DFT results

rVV10 gives an isolated sheet of Sn3Nb2S7Se3 (#8) (1L) a cleavage energy of 0.35 J/m2.

rVV10 predicts that an isolated sheet of TiHf3S4Se4 (#6) (2-layer slab) has a cleavage energy of 0.41 J/m2.